| Formula | Space group | System | Theory | Computed bandgap [eV] | expt. |
|---|---|---|---|---|---|
| ordered ZnGe₀.₅Si₀.₅N₂ | P2₁ | - | GLLB-SC | 4.24 | - |
| BaPbTi₂O₆ | Pmm2 | uniaxial strain ∥ [001]: +1% | DFT (PBE) | 2.06 | - |
| GaVSe₄ | Cmmm | - | PBE+U | 0.00 | - |
| MnFe₃ | P2/m | +1.12% [001]/[010] shear strain | LDA (VWN) | 0.00 | - |
| Pb₃S₂Se | P3̄m1 | (0001)-plane biaxial strain: +0.8% | mBJ | 0.79 | - |
| RbYOTe | Pmm2 | (001)-plane biaxial strain: -0.75% | hybrid DFT (HSE06) | 0.85 | - |
| In3GaTeSe3 | Cm | -1% uniaxial strain along [001] | HSE06@PBE | 0.95 | - |
| 3R-WS₂ | - | P = 1.5 GPa | GW (G₀W₀@PBEsol) | 1.17 | WS2 (3R, R3m) at ambient pressure: optical gap 2.07 eV |